According to HSE06 + SOC, CdTe/Cd0.125Mg0.875Te on CdTe(001) has a barrier height for electrons going from the first layer to the second layer of 0.810 eV, a barrier height for holes going from the first layer to the second layer of 0.563 eV, a calculated E<sub>g</sub>(first layer) of 1.266 eV and a calculated E<sub>g</sub>(second layer) of 2.640 eV.